Simulation summary

According to PBE+U, BaO6PbTi2 in No. 25 (at the lattice parameters of BaPbZr2O6) (remark: doubtful) has a hole mass (harmonic mean over directions) of 1.642 m_e.

According to rigid-ion Morse (force field), Ba3O9SnTi2 in No. 123 ((100) biaxial strain, ε = +1.6%) has a volume of 13.5 Å³ per atom.

According to r²SCAN, AlGaInSb3 in No. 156 has a computed band gap of 0.00 eV.

At the PET-OMat-S (machine-learned potential) level, Ag2Li7N3 in No. 166 shows a volume of 11.8 Å³ per atom.

According to r²SCAN, perovskite-type rubidium niobate in No. 38 (-1.2% axial strain in the [001] direction) has a computed band gap of 2.50 eV.

At the PBE level, ordered GeS0.5Se1.5 in No. 5 (-0.8% axial strain in the [001] direction) shows a computed band gap of 1.72 eV.

At the AM05 level, CuNi3Al4 in P4/mmm (remark: doubtful: it includes the strain energy of another functional's geometry) shows a formation energy of -0.55 eV per atom.

According to PBE, O7Sc2Ti2 in No. 12 ((010) biaxial strain, ε = +1.5%) has a computed band gap of 3.69 eV.

According to MACE-MPA-0 (machine-learned potential), HfN2V in No. 123 has an elastic constant C44 of 82.79 GPa, a Poisson's ratio (Hill average) of 0.307, a longitudinal speed of sound in a polycrystal of 6.108 km/s, a transverse speed of sound in a polycrystal of 3.224 km/s and an elastic Debye temperature of 490.4 K.

At the SevenNet-l3i5 (machine-learned potential) level, ordered Sc0.5Al0.5N in No. 123 ((100) biaxial strain, ε = -1.2%) shows an energy relative to the unstrained cell of 4.370 meV/atom and a mean in-plane stress, positive in tension of -5.815 GPa.

At the RPBE level, Ag2CoO2 in R-3m shows a volume of 12.8 Å³ per atom.

At the PBEsol level, a two-dimensional (2D) nanosheet of SSeSnZn (in-plane uniaxial ε = +2%, ⊥ shortest lattice translation, other dimensions kept constant) shows a mean distance to the nearest neighbour of 2.401 Å, a height between the outermost atoms of 2.603 Å, a shortest distance from S to its first shell of neighbours of 2.282 Å and a longest distance from S to its first shell of neighbours of 2.282 Å.

At the PBEsol level, LiSrIn3P4 in P-43m shows an elastic constant C44 of 12.94 GPa, a Poisson's ratio (Hill average) of 0.382, a longitudinal speed of sound in a polycrystal of 4.185 km/s, a transverse speed of sound in a polycrystal of 1.826 km/s and an elastic Debye temperature of 207.7 K.

According to LDA, ordered Zr0.5Hf0.5S2 in No. 187 has a formation energy of -1.49 eV per atom.

At the CHGNet 0.3.0 (machine-learned potential) level, CoNiO3 in R-3 shows a volume of 9.4 Å³ per atom.

According to CHGNet 0.3.0 (machine-learned potential), Al2C3Ti5 MAX phase (-1% axial strain in the [1-100] direction) has a volume of 13.1 Å³ per atom.